Simulation summary

At the binary-encounter-Bethe (BEB) theory on Hartree-Fock orbitals with an ωB97M-V threshold level, gaseous AuCl2 (name: gold dichloride) (remark: not checked against measurements; Hartree-Fock's electronic state may differ from DFT's) shows a total electron-impact ionization cross section at 100 eV of 10.5 Å², a total electron-impact ionization cross section at 200 eV of 8.47 Å², a total electron-impact ionization cross section at 500 eV of 5.06 Å² and a total electron-impact ionization cross section at 1000 eV of 3.09 Å².

At the scalar-relativistic r2SCAN level, an isolated neutral Ti–Pb atom pair (pair potential normalized to the Coulomb repulsion of the bare nuclei, lowest electronic state obtained) (remark: not checked against measurements; r2SCAN's free Ti atom has a configuration that isn't the lowest in CCSD(T); lacks spin-orbit coupling, which matters here) shows a screening function (1 Å apart) of 0.00735, a screening function (1.1 Å apart) of 0.00540, a screening function (1.2 Å apart) of 0.00397, a screening function (1.3 Å apart) of 0.00291, a screening function (1.4 Å apart) of 0.00211 and a screening function (1.5 Å apart) of 0.00150.

At the B2GP-PLYP-D3(BJ)//ωB97X-D3(BJ) level, the gas-phase dissociative ionization e⁻ + TaCl5(thf) → TaCl5 + THF⁺ + 2 e⁻ (thf: tetrahydrofuran) (remark: not checked against measurements) shows a thermochemical threshold energy at 0 K of 10.56 eV.

At the harmonic transition-state theory on rev-vdW-DF2 level, the reaction Rh(cyclo[CCHCHCHCH])(C2H4)2* → Rh(C2H4)2* + cyclo[CCHCHCHCH]* on Si-terminated MnP-type RhSi(011) (axes b < a < c) (remark: this method missed its lab check on barriers; the saddle has no imaginary mode on a rigid slab; the barrier may be too low, as DFT didn't follow the whole path) shows a log10 of the forward rate constant in s⁻¹ (200 °C) of 2.0, a log10 of the forward rate constant in s⁻¹ (300 °C) of 3.8, a log10 of the forward rate constant in s⁻¹ (400 °C) of 5.1 and a log10 of the backward rate constant in s⁻¹ (300 °C, per site at unit coverages) of 0.6.

According to r2SCAN with semicore states, an In atom (bonded to 5 O at 2.09 to 2.19 Å) in a-InZnO (In:Zn = 1:1) (defect-free quenched configuration #3) (remark: such values missed their lab check, which had only other elements; a learned potential made the glass; the sign means little, as η is near 1) has a quadrupole coupling C_Q of ¹¹⁵In of 166 MHz.

According to CCSD(T)//ωB97X-D3(BJ), the S-loss channel forming NbS⁻ in DEA to gaseous NbS2 (remark: not checked against measurements; a ground state's spin is unsure) has a thermochemical threshold energy at 0 K of 3.73 eV.

At the harmonic transition-state theory on RPBE//rev-vdW-DF2 level, Pt(CH2CHCH2)* fragmentation yielding Pt* and CH2CHCH2* on PtSi(011) with Si as the terminating layer (crystal axes b < a < c) shows a log10 of the forward rate constant in s⁻¹ (200 °C) of 6.9, a log10 of the forward rate constant in s⁻¹ (300 °C) of 7.9, a log10 of the forward rate constant in s⁻¹ (400 °C) of 8.5 and a log10 of the backward rate constant in s⁻¹ (300 °C, per site at unit coverages) of 12.0.

At the HSE06 hybrid DFT level, a Be(Si) center in 3C-SiC (lowest formation energy configuration for each q) (remark: not checked against measurements) shows a lowest principal value of the elastic dipole (positive if it expands the crystal) (charge -1, Fermi level at the valence band top) of -1.1 eV, a middle principal value of the elastic dipole (positive if it expands the crystal) (charge -1, Fermi level at the valence band top) of 0.7 eV and a highest principal value of the elastic dipole (positive if it expands the crystal) (charge -1, Fermi level at the valence band top) of 0.7 eV.

At the HSE06 on r2SCAN+rVV10 geometries level, Al/Ta co-substituted Pca2₁ Hf0.5Zr0.5O2 (Al on 12.5% of cation sites, Ta on 12.5% of cation sites) (stress-free boundary conditions, one quasirandom Hf12Zr12Al4Ta4O64 simulation cell, whole-cell polarization switching that swaps polar and spacer layers) shows a computed band gap (at the transition state) of 5.47 eV.

At the ωB97M-V//ωB97X-D3(BJ) level, the gas-phase dissociative electron attachment e⁻ + Zn(OSiMe3)2 → Zn(OSiMe3) + OSiMe3⁻ (remark: not checked against measurements) shows a thermochemical threshold energy at 0 K of 1.53 eV.

According to ωB97X-D3(BJ), gaseous InF3(py) (name: trifluoro(pyridine)indium) has a Hirshfeld charge on the In atom of 0.76 e, a Hirshfeld charge on each F atom of -0.38 e and a Hirshfeld charge on the pyridine ligand of 0.36 e.

According to r2SCAN with HSE06 band edges, a Ce(Mg) center in MgO (remark: less sure for a partly filled d or f shell; an unsure finite-size correction; the host's gap may be too narrow; not checked against measurements) has a transition level above valence band (+2/+1) of 3.29 eV and a transition level below conduction band (+2/+1) of 3.24 eV.

At the r2SCAN with semicore states level, an In atom (bonded to 5 O at 2.07 to 2.36 Å) in amorphous InGaZnO4 generated with a cooling rate of 270 K/ps (defect-free quenched configuration #1) (remark: such values missed their lab check, which had only other elements; a learned potential made the glass; the sign means little, as η is near 1) shows a quadrupole coupling C_Q of ¹¹⁵In of -135 MHz.

At the r2SCAN meta-GGA level, an O atom (neighbours Ga at 1.86 Å (which has 3 O), Zn at 1.88 Å (3 O), Zn at 2.01 Å (4 O), In at 2.60 Å (6 O); 2.75 Å from the defect) at an O vacancy (charge +1; the missing O was bonded to 1 In, 1 Ga and 1 Zn; nearest metals Zn at 1.7 Å, Ga at 1.9 Å, In at 2.7 Å, Zn at 3.3 Å and Zn at 3.3 Å) in amorphous InGaZnO_x (In/Ga/Zn molar ratio 5/1/6) (remark: a learned potential made the glass; it may ionize in a larger cell; this form is never the stable one in HSE06) shows a net s spin on the atom (in its PAW sphere) of 0.004 electrons and a net p spin on the atom (in its PAW sphere) of 0.047 electrons.

At the DFT (PBEsol) level, the asymmetric 48.9° grain boundary (1 -4 0)/(-10 -2 7) (Σ51) in L12 Al3Lu (remark: not checked against measurements) shows a grain boundary energy of 1.05 J/m².

According to r2SCAN on r2SCAN+rVV10 geometries, a C atom (in COS; bonded to O and S, and to Si of the surface) of reacted COS (inserted into a surface Si-Si bond) on dimerized Si(100) (2×1) with a monolayer of H, one on each dimer atom (areal coverage of 0.85 per square nanometer) (remark: other products may be lower; less sure, as electrons probably drifted into a level that the hole pulls down) has a Bader charge of C (with the core hole, counting its charge) of -0.25 e and an adsorbate's gain of Bader electrons with the core hole (which overstates the charge transfer) of 0.53.

According to r2SCAN on HSE06 geometries, a vacancy of Si next to interstitial Li in α-quartz SiO2 (space group P3221) (charge -2, spin 1/2, about C1 symmetry, nucleus: Si with 4 O at 1.59 to 1.65 Å, 3.59 Å from the atom with the most spin) (remark: HSE06, which gave the structure, may spread the hole too far; the isotropic part lacks core polarization) has an isotropic ²⁹Si hyperfine coupling a of 1.83 MHz and an axial ²⁹Si hyperfine coupling b (A∥ = a + 2b) of -3.61 MHz.

At the DFT (PBEsol) level, Cl on the Si site at the coincidence interface between tetragonal WSi2(110) and N-terminated TiN(111) (one solute atom per 0.71 nm², with TiN strained 1.2% and 0.4% to fit a 4:9 surface-cell match at 0.2° rotation) (remark: the same calculation in r2SCAN missed its lab check; an idealized interface, with no sites tried inside the TiN) shows a Rice-Wang change in the work of separation per solute atom (negative if embrittling) (solute on the WSi2 fracture surface) of -3.64 eV.

According to scalar-relativistic r2SCAN, an isolated neutral As–Tl atom pair (for the lowest-energy unrestricted determinant found) has an expectation value of S² (2.4 Å apart) of 2.01.

At the DFT (PBEsol) level, wurtzite Al0.67Sc0.33N doped with 8.33% La on the cation sites ((0001) film, +1% biaxial strain, one Al28Sc16La4N48 SQS) (remark: the same calculation in r2SCAN+rVV10 missed its lab check) shows an electromechanical coupling kt² of 22.9 %.

According to ωB97M-V//ωB97X-D3(BJ), gaseous InMe2(OSiH3) (name: dimethyl(siloxo)indium) has a C 2p share of the orbital emptied by vertical ionization of 45 %, a O 2p share of the orbital emptied by vertical ionization of 32 %, a H 1s share of the orbital emptied by vertical ionization of 12 %, a In 5p share of the orbital emptied by vertical ionization of 4 % and a root-mean-square radius of the orbital emptied by vertical ionization of 2.3 Å.

At the r2SCAN-D4/SMD//B3LYP-D4 level, the aqueous cleavage of the Si-O bond of Si(OH)3-OSiH3 (a cluster model of SiO2) by water (helped by NH4⁺) (associative pathway, 3 additional explicit waters, etchant concentration 1 mol/L) (remark: this method missed its lab check; the change with temperature is unreliable) shows a log10 of the Eyring rate per bond in s⁻¹ (80 °C, 1 mol/L of etchant) of -0.3.

According to DFT (PBEsol), ZrO2:(Al,F) in the polar Pca2₁ phase, 12.5% cation-site Al and 6.25% anion-site F (zero stress, single Zr28Al4O60F4 SQS, single domain, axis 1 ∥ long axis, axis 3 ∥ P (fluorite reference)) (remark: not checked against measurements; the polar phase is strongly distorted; a more distorted form of the stress-free polar phase is lower; uncertain, as one strain is very soft) has a piezoelectric constant d33 of -5.5 pm/V, a piezoelectric constant d31 of -11.2 pm/V, a piezoelectric constant d32 of -2.1 pm/V, a piezoelectric constant d15 of -14.5 pm/V and a piezoelectric constant d24 of 8.3 pm/V.

At the r2SCAN+rVV10 level, a free-standing (001) film of 6 cation layers cut from θ (C2/m) Al2O3 (indexed on a 11.8 × 2.9 × 5.6 Å cell, 2×1 cell, with 3 H2O taken up on each face per 34 Å² cell) (remark: the same calculation in HSE06 missed its lab check; some molecules are loosely bound and turn easily; sensitive to the arrangement of H; the k-mesh can miss a band edge) shows an ionisation energy (from the bulk band edge, face with the higher vacuum level) of 7.39 eV and an ionisation energy (from the bulk band edge, face with the lower vacuum level) of 6.91 eV.